DFT results

Q: What does DFT (PBEsol) give for neutral antisite Mg on the Se sublattice (site 2 of 2) in MnMgSe2O8 (I-4m2) (36-atom cell) (remark: doubtful: two programs disagree under PBEsol)?
A: The maximum local spin moment is 4.371 μB.

Q: What does r²SCAN+rVV10 give for a neutral Cl vacancy (site 1 of 3) in molybdenum trichloride oxide (C2) (30-atom cell) (remark: doubtful: the cell may not be fully relaxed)?
A: The maximum local spin moment is 0.710 μB.

Task: estimate the r²SCAN+rVV10 result for the MnRb2I6 (111) surface (Fm-3m) (6.4 Å film).
Answer: maximum local spin moment 3.624 μB

Q: What does HSE12 give for a (100) surface slab of potassium trifluoromanganate (about 9 Å thick, with H for the outermost F)?
A: The maximum local spin moment is 4.459 μB.